Computed values

CsHgNdSe₃ [Cmcm, no. 63]
functional: r²SCAN+rVV10 and r²SCAN
averaged LO-phonon energy ELO: 20 meV

La₂O₇SbSc [Imma, no. 74]
functional: r2SCAN
averaged LO-phonon energy ELO: 64 meV

BiMgPSr₂ [Cmc2₁, no. 36]
functional: r²SCAN+rVV10 and r²SCAN
averaged LO-phonon energy ELO: 24 meV

BeCdSe₂ [Cm, no. 8]
functional: r2SCAN
averaged LO-phonon energy ELO: 33 meV

barium calcium tungstate [I4/m, no. 87]
functional: r2SCAN
averaged LO-phonon energy ELO: 60 meV

Bi₃InSe₆ [R3m, no. 160]
functional: r²SCAN+rVV10 and r²SCAN
averaged LO-phonon energy ELO: 18 meV

In₄P₄SZn [R3m, no. 160]
functional: r²SCAN+rVV10 and r²SCAN
averaged LO-phonon energy ELO: 38 meV

BeHgS₂ [Cm, no. 8]
functional: r2SCAN
averaged LO-phonon energy ELO: 27 meV

rhombohedral boron carbide
functional: r2SCAN
averaged LO-phonon energy ELO: 123 meV

Ba3BiN [P63/mmc]
functional: r²SCAN+rVV10 and r²SCAN
averaged LO-phonon energy ELO: 24 meV

rock-salt TlCl [Fm-3m]
functional: r²SCAN+rVV10 and r²SCAN
averaged LO-phonon energy ELO: 21 meV

Ca₂MgN₄W [Pmn2₁, no. 31]
functional: r2SCAN
averaged LO-phonon energy ELO: 68 meV